r2SCAN-D4/SMD//B3LYP-D4 run on reaction of HF(aq) with the low-k SiOCH model cluster Si(CH3)3-CH3 that cleaves the Si–C bond, 3 more waters included explicitly, 1 mol dm⁻³ etchant, proceeds directly with no adduct (remark: this method missed its lab check) finished: activation free energy at 25 °C (largest rise from the reactants or any earlier minimum) = 150.5 kJ mol⁻¹, log10 of the pseudo-first-order Eyring rate constant per bond in s⁻¹ at 25 °C and 1 mol/L etchant = -13.6
DLPNO-CCSD(T)/CBS//B3LYP-D4 plus ωB97M-V/SMD solvation run on aqueous cleavage of the Al-N bond of [Al(OH)3-NH2]⁻ (a cluster model of AlN in an alkali) by HF with H3O⁺, microsolvated by 3 additional H2O, c(preassociated etchant) = 1 mol/L, entering ligand first adds to the metal center (remark: this method missed its lab check; the metal has fewer neighbors than in many solids, so may react far more easily than its film; the metal may hold too few waters; ωB97M-V's barriers on metals are below measured ones) finished: activation free energy at 25 °C (largest rise from the reactants or any earlier minimum) = 29.4 kJ mol⁻¹, log10 k (Eyring, per bond, k in s⁻¹, 25 °C, 1 M preassociated etchant) = 7.6
ωB97M-V/C-PCM//B3LYP-D4 run on aqueous-phase Si–N bond cleavage by H2O, aided by F⁻, in the SiN_x model cluster Si(NH2)2F-NHSiH3, 3 extra explicit H2O, [etchant] = 1 M, associative pathway (remark: this method missed its lab check; probably overstates the barrier, as another protonated group would leave first; ωB97M-V's Si-N barriers are far below those from measured etch rates) finished: activation free energy at 25 °C (largest rise from the reactants or any earlier minimum) = 73.3 kJ mol⁻¹, log10 of the pseudo-first-order Eyring rate constant per bond in s⁻¹ at 25 °C and 1 mol/L etchant = -0.1
PBE0-D3(BJ)/SMD//B3LYP-D4 run on cleavage of the Ge–O bond by H2O2 (O–O bond retained) in water for the GeF3-OGe(OH)3 cluster model of GeO2, microsolvated by 3 extra waters, 1 mol/L etchant, associative route, not the most favorable path found (remark: this method missed its lab check; rough, as a constrained structure stands in for a saddle) finished: activation free energy at 25 °C (largest rise from the reactants or any earlier minimum) = 40.3 kJ mol⁻¹
ωB97M-V/SMD//B3LYP-D4 run on Si–H bond-breaking reaction of silicon with HF in aqueous media (cluster model: Si(SiH3)(OH)2–H), 3 extra explicit H2O, [etchant] = 1 M, associative pathway (remark: this method missed its lab check) finished: activation free energy at 25 °C (largest rise from the reactants or any earlier minimum) = 64.4 kJ mol⁻¹, log10 of the pseudo-first-order Eyring rate constant per bond in s⁻¹ at 25 °C and 1 mol/L etchant = 1.5, decimal logarithm of the second-order Eyring rate coefficient per bond in dm³ mol⁻¹ s⁻¹ at 25 °C and infinite dilution = 1.5
PBE0-D3(BJ)/SMD//B3LYP-D4 run on Hf–O bond cleavage in Hf(OH)3-OHf(OH)3 (a cluster model of HfO2) by F⁻ in aqueous solution, 3 additional explicit waters, etchant concentration 1 mol/L, via initial coordination of the entering group to the metal (remark: this method missed its lab check; the metal has fewer neighbors than in many solids, so may react far more easily than its film; the metal may hold too few waters; ωB97M-V's barriers on metals are below measured ones; forms with a further bridge, which can be much lower, were left out) finished: activation free energy at 25 °C (largest rise from the reactants or any earlier minimum) = 44.3 kJ mol⁻¹, log10 of the pseudo-first-order Eyring rate constant per bond in s⁻¹ at 25 °C and 1 mol/L etchant = 5.0
r2SCAN-D4/SMD//B3LYP-D4 run on the aqueous cleavage of the Ge-Ge bond of Ge(GeH3)3-GeH3 (a cluster model of germanium) by OH⁻, 3 further explicit waters, etchant at 1 mol/L, direct path with no adduct (remark: this method missed its lab check; ωB97M-V's barriers for Ge and SiGe are far above those from measured etch rates) finished: activation free energy at 25 °C (largest rise from the reactants or any earlier minimum) = 105.0 kJ mol⁻¹, log10 of the pseudo-first-order Eyring rate constant per bond in s⁻¹ at 25 °C and 1 mol/L etchant = -5.6
r2SCAN-D4/SMD//B3LYP-D4 run on aqueous reaction of water with the Y2O3 model cluster YCl2(H2O)-OY(OH)2(H2O) that breaks the Y–O bond, hydrolysis in pure H₂O, 3 explicit waters in addition to the reactants (remark: this method missed its lab check; the metal has fewer neighbors than in many solids, so may react far more easily than its film; the metal may hold too few waters; ωB97M-V's barriers on metals are below measured ones; forms with a further bridge, which can be much lower, were left out) finished: activation free energy at 25 °C (largest rise from the reactants or any earlier minimum) = 34.2 kJ mol⁻¹, base-10 logarithm of the per-bond Eyring rate (s⁻¹) in neat water at 25 °C = 6.8
ωB97M-V/SMD//B3LYP-D4 run on cleavage by aqueous H3PO4 of the Zr–N bond in a Zr(OH)3-NH2 cluster modeling the oxidized surface of zirconium nitride, 3 additional explicit waters, etchant concentration 1 mol/L, via initial coordination of the entering group to the metal (remark: this method missed its lab check; the metal has fewer neighbors than in many solids, so may react far more easily than its film; the metal may hold too few waters; ωB97M-V's barriers on metals are below measured ones) finished: activation free energy at 25 °C (largest rise from the reactants or any earlier minimum) = 47.2 kJ mol⁻¹, log10 of the pseudo-first-order Eyring rate constant per bond in s⁻¹ at 25 °C and 1 mol/L etchant = 4.5
ωB97M-V/C-PCM//B3LYP-D4 run on oxidation of the Si-Si bond in the silicon cluster model Si(SiH3)2(OH)-SiH3 by Cl2 in aqueous solution, oxidation in a single elementary step, 1 molar etchant, 3 more waters included explicitly (remark: this method missed its lab check) finished: activation free energy at 25 °C (largest rise from the reactants or any earlier minimum) = 77.3 kJ mol⁻¹, log10 of the pseudo-first-order Eyring rate constant per bond in s⁻¹ at 25 °C and 1 mol/L etchant = -0.8
PBE0-D3(BJ)/SMD//B3LYP-D4 run on Si–Si bond oxidation in Si(SiH3)F2-SiH3 (Si cluster model) by aqueous ClO⁻, stepwise oxidation mechanism, 3 additional explicit waters, etchant concentration 1 mol/L (remark: this method missed its lab check; rough, as its top isn't a saddle) finished: Gibbs free energy barrier at 25 °C (largest rise from the reactants or any preceding minimum, including off-path minima) = 41.0 kJ mol⁻¹, log10 of the pseudo-first-order Eyring rate constant per bond in s⁻¹ at 25 °C and 1 mol/L etchant = 5.6
ωB97M-V/C-PCM//B3LYP-D4 run on the aqueous cleavage of the Sn-O bond of Sn(OH)3-OSn(OH)3 (a cluster model of SnO2) by NH2OH (by its O), 3 further explicit waters, etchant at 1 mol/L, a path on which the metal first binds the new group (remark: this method missed its lab check; the metal has fewer neighbors than in many solids, so may react far more easily than its film; the metal may hold too few waters; ωB97M-V's barriers on metals are below measured ones; forms with a further bridge, which can be much lower, were left out) finished: activation free energy at 25 °C (largest rise from the reactants or any earlier minimum) = 65.7 kJ mol⁻¹, log10 of the pseudo-first-order Eyring rate constant per bond in s⁻¹ at 25 °C and 1 mol/L etchant = 1.3
ωB97M-V/C-PCM//B3LYP-D4 run on HF2⁻-mediated Si–N bond breaking in the Si(NHSiH3)(NH2)2-NH2 cluster model of silicon nitride in water, microsolvated by 3 extra waters, 1 mol/L etchant, associative route, not the most favorable path found (remark: this method missed its lab check; ωB97M-V's Si-N barriers are far below those from measured etch rates) finished: activation free energy at 25 °C (largest rise from the reactants or any earlier minimum) = 54.1 kJ mol⁻¹
r2SCAN-D4/SMD//B3LYP-D4 run on Sn-O bond breaking (Sn-oxo resist model cluster: Sn(OH)3-OSn(OH)2CH3, reagent: H3PO4, solvent: water), 3 additional explicit waters, etchant concentration 1 mol/L, via initial coordination of the entering group to the metal (remark: this method missed its lab check; rough, as its top isn't a saddle; the metal has fewer neighbors than in many solids, so may react far more easily than its film; the metal may hold too few waters; ωB97M-V's barriers on metals are below measured ones; forms with a further bridge, which can be much lower, were left out) finished: activation free energy at 25 °C (largest rise from the reactants or any earlier minimum) = 51.0 kJ mol⁻¹, log10 of the pseudo-first-order Eyring rate constant per bond in s⁻¹ at 25 °C and 1 mol/L etchant = 3.9
LC-ωPBE-D3(BJ)/SMD//B3LYP-D4 run on Si–O bond cleavage in SiF3-OPO(OH)2 (a cluster model of phosphosilicate glass) by HF2⁻ in aqueous solution, 3 extra explicit H2O, [etchant] = 1 M, associative pathway (remark: this method missed its lab check) finished: activation free energy at 25 °C (largest rise from the reactants or any earlier minimum) = 35.9 kJ mol⁻¹, log10 of the pseudo-first-order Eyring rate constant per bond in s⁻¹ at 25 °C and 1 mol/L etchant = 6.5
LC-ωPBE-D3(BJ)/SMD//B3LYP-D4 run on the aqueous cleavage of the Si-O bond of SiF3-OAs(OH)2 (a cluster model of arsenic-doped oxide) by HF, 3 further explicit waters, etchant at 1 mol/L, an alternative to the lowest path found, associative path (remark: this method missed its lab check; a structure keeps a stray imaginary mode) finished: activation free energy at 25 °C (largest rise from the reactants or any earlier minimum) = 45.4 kJ mol⁻¹
LC-ωPBE-D3(BJ)/SMD//B3LYP-D4 run on aqueous cleavage of the Si-N bond of Si(NH2)3-NH2 (a cluster model of silicon nitride) by water (helped by NH4⁺), microsolvated by 3 extra waters, 1 mol/L etchant, associative route, not the most favorable path found (remark: this method missed its lab check; ωB97M-V's Si-N barriers are far below those from measured etch rates) finished: activation free energy at 25 °C (largest rise from the reactants or any earlier minimum) = 45.5 kJ mol⁻¹
PBE0-D3(BJ)/SMD//B3LYP-D4 run on H3O⁺-mediated Si–O bond hydrolysis in SiF3–OSi(OH)2F (SiO2 cluster model) in aqueous solution, microsolvated by 3 extra waters, 1 mol/L etchant, associative route, not the most favorable path found (remark: this method missed its lab check; probably too high, as the hydronium must stay beside the bond) finished: activation free energy at 25 °C (largest rise from the reactants or any earlier minimum) = 73.2 kJ mol⁻¹
DLPNO-CCSD(T)/CBS//B3LYP-D4 plus ωB97M-V/SMD solvation run on aqueous Si(OH)3-Cl + H2O reaction (Si–Cl cleavage assisted by HF), microsolvated by 3 extra waters, 1 mol/L etchant, associative route, not the most favorable path found (remark: this method missed its lab check) finished: activation free energy at 25 °C (largest rise from the reactants or any earlier minimum) = 60.8 kJ mol⁻¹
PBE0-D3(BJ)/SMD//B3LYP-D4 run on oxidation of the Ge–Si bond in GeH2(SiH3)-SiH3 (a cluster model of SiGe) by aqueous H2O2 in the presence of HF, concerted oxidation pathway, 3 extra explicit waters, 1 mol L⁻¹ pre-associated etchant (remark: this method missed its lab check; ωB97M-V's barriers for Ge and SiGe are far above those from measured etch rates) finished: activation free energy at 25 °C (largest rise from the reactants or any earlier minimum) = 110.1 kJ mol⁻¹, log10 k (Eyring, per bond, k in s⁻¹, 25 °C, 1 M preassociated etchant) = -6.5
ωB97M-V/SMD//B3LYP-D4 run on reaction [In(OH)3–NH2]⁻(aq) + HCl(aq) (In–N cleavage, cluster model of InN in alkali), microsolvated by 3 additional H2O, c(preassociated etchant) = 1 mol/L, entering ligand first adds to the metal center (remark: this method missed its lab check; the metal has fewer neighbors than in many solids, so may react far more easily than its film; the metal may hold too few waters; ωB97M-V's barriers on metals are below measured ones) finished: activation free energy at 25 °C (largest rise from the reactants or any earlier minimum) = 37.9 kJ mol⁻¹, log10 k (Eyring, per bond, k in s⁻¹, 25 °C, 1 M preassociated etchant) = 6.2
r2SCAN-D4/SMD//B3LYP-D4 run on splitting of Zn(OH)(H2O)2-OZn(OH)(H2O)2 at the Zn-O linkage by aqueous NH3 etchant (cluster model for IGZO, ITO and other In, Ga, Zn or Sn oxides), 3 additional explicit waters, etchant concentration 1 mol/L, via initial coordination of the entering group to the metal (remark: this method missed its lab check; the metal has fewer neighbors than in many solids, so may react far more easily than its film; the metal may hold too few waters; ωB97M-V's barriers on metals are below measured ones; forms with a further bridge, which can be much lower, were left out) finished: activation free energy at 25 °C (largest rise from the reactants or any earlier minimum) = 35.7 kJ mol⁻¹, log10 of the pseudo-first-order Eyring rate constant per bond in s⁻¹ at 25 °C and 1 mol/L etchant = 6.5
ωB97M-V/C-PCM//B3LYP-D4 run on breaking of the In-O bond by aqueous F⁻ in indium silicate modeled as the cluster In(OH)2(H2O)-OSi(OH)3, 1 M etchant, 3 extra explicit solvent waters, competing path to the lowest found, bond from metal to incoming group forms first (remark: this method missed its lab check; the metal has fewer neighbors than in many solids, so may react far more easily than its film; the metal may hold too few waters; ωB97M-V's barriers on metals are below measured ones; forms with a further bridge, which can be much lower, were left out) finished: activation free energy at 25 °C (largest rise from the reactants or any earlier minimum) = 38.2 kJ mol⁻¹
LC-ωPBE-D3(BJ)/SMD//B3LYP-D4 run on the aqueous cleavage of the In-Sb bond of In(OH)2(H2O)-SbH2 (a cluster model of InSb) by HCl, 3 further explicit waters, etchant at 1 mol/L, its parts already together, an alternative to the lowest path found, a path on which the metal first binds the new group (remark: this method missed its lab check; the vibrations don't confirm a saddle; the metal has fewer neighbors than in many solids, so may react far more easily than its film; the metal may hold too few waters; ωB97M-V's barriers on metals are below measured ones) finished: activation free energy at 25 °C (largest rise from the reactants or any earlier minimum) = 130.1 kJ mol⁻¹
ωB97M-V/C-PCM//B3LYP-D4 run on H3PO4-induced Si–O scission in the SiH2(SiH3)-OH cluster model of silicon under aqueous conditions, 3 extra explicit H2O, [etchant] = 1 M, associative pathway (remark: this method missed its lab check) finished: activation free energy at 25 °C (largest rise from the reactants or any earlier minimum) = 53.4 kJ mol⁻¹, log10 of the pseudo-first-order Eyring rate constant per bond in s⁻¹ at 25 °C and 1 mol/L etchant = 3.4
ωB97M-V/SMD//B3LYP-D4 run on cleavage by aqueous H3PO4 of the Ti–N bond in a Ti(OH)3-NHTi(OH)3 cluster modeling the oxidized surface of titanium nitride, 3 additional explicit waters, etchant concentration 1 mol/L, via initial coordination of the entering group to the metal (remark: this method missed its lab check; the metal has fewer neighbors than in many solids, so may react far more easily than its film; the metal may hold too few waters; ωB97M-V's barriers on metals are below measured ones; forms with a further bridge, which can be much lower, were left out) finished: activation free energy at 25 °C (largest rise from the reactants or any earlier minimum) = 41.8 kJ mol⁻¹, log10 of the pseudo-first-order Eyring rate constant per bond in s⁻¹ at 25 °C and 1 mol/L etchant = 5.5
ωB97M-V/C-PCM//B3LYP-D4 run on aqueous cleavage of the Sb-O bond of Sb(OH)2-OSb(OH)2 (a cluster model of the native oxide of a III-V compound of Sb) by OH⁻, 3 extra explicit H2O, [etchant] = 1 M, associative pathway (remark: this method missed its lab check) finished: activation free energy at 25 °C (largest rise from the reactants or any earlier minimum) = 29.6 kJ mol⁻¹, log10 of the pseudo-first-order Eyring rate constant per bond in s⁻¹ at 25 °C and 1 mol/L etchant = 7.6
ωB97M-V/C-PCM//B3LYP-D4 run on the aqueous cleavage of the Ga-O bond of Ga(OH)2(H2O)-OSi(OH)3 (a cluster model of a silicate of Ga) by acid hydrolysis with H3O⁺, 3 further explicit waters, etchant at 1 mol/L, hydrolysis (remark: this method missed its lab check; the metal has fewer neighbors than in many solids, so may react far more easily than its film; the metal may hold too few waters; ωB97M-V's barriers on metals are below measured ones; forms with a further bridge, which can be much lower, were left out) finished: activation free energy at 25 °C (largest rise from the reactants or any earlier minimum) = 21.7 kJ mol⁻¹, log10 of the pseudo-first-order Eyring rate constant per bond in s⁻¹ at 25 °C and 1 mol/L etchant = 9.0
r2SCAN-D4/SMD//B3LYP-D4 run on Si–N bond cleavage in Si(CH3)(NH2)2-NHSiH3 (a cluster model of SiCN) by HF together with H3O⁺ in aqueous solution, 1 M pre-complexed etchant, +3 explicit H2O, associative route (remark: this method missed its lab check; probably overstates the barrier, as another protonated group would leave first; another path, with a much lower barrier, may be taken instead; ωB97M-V's Si-N barriers are far below those from measured etch rates) finished: activation free energy at 25 °C (largest rise from the reactants or any earlier minimum) = 40.8 kJ mol⁻¹, log10 k (Eyring, per bond, k in s⁻¹, 25 °C, 1 M preassociated etchant) = 5.6
LC-ωPBE-D3(BJ)/SMD//B3LYP-D4 run on cleavage by aqueous H3PO4 of the Hf–N bond in a Hf(OH)3-NHHf(OH)3 cluster modeling the oxidized surface of hafnium nitride, 3 additional explicit waters, etchant concentration 1 mol/L, via initial coordination of the entering group to the metal (remark: this method missed its lab check; rough, as its top isn't a saddle; the metal has fewer neighbors than in many solids, so may react far more easily than its film; the metal may hold too few waters; ωB97M-V's barriers on metals are below measured ones; forms with a further bridge, which can be much lower, were left out) finished: activation free energy at 25 °C (largest rise from the reactants or any earlier minimum) = 70.6 kJ mol⁻¹, log10 of the pseudo-first-order Eyring rate constant per bond in s⁻¹ at 25 °C and 1 mol/L etchant = 0.4
ωB97M-V/C-PCM//B3LYP-D4 run on HF-mediated Si–N bond cleavage in the Si(OH)3-NHSiH3 cluster model of SiN_x in water, 3 extra explicit H2O, [etchant] = 1 M, associative pathway (remark: this method missed its lab check; ωB97M-V's Si-N barriers are far below those from measured etch rates) finished: activation free energy at 25 °C (largest rise from the reactants or any earlier minimum) = 48.4 kJ mol⁻¹, log10 of the pseudo-first-order Eyring rate constant per bond in s⁻¹ at 25 °C and 1 mol/L etchant = 4.3
PBE0-D3(BJ)/SMD//B3LYP-D4 run on aqueous cleavage of the Si-O bond of Si(OSi(OH)3)(OH)2-OSi(OH)3 (a cluster model of SiO2) by HF with H3O⁺, associative alternative to the most favorable pathway found, 1 M etchant as a preformed complex, 3 added explicit waters (remark: this method missed its lab check) finished: activation free energy at 25 °C (largest rise from the reactants or any earlier minimum) = 55.5 kJ mol⁻¹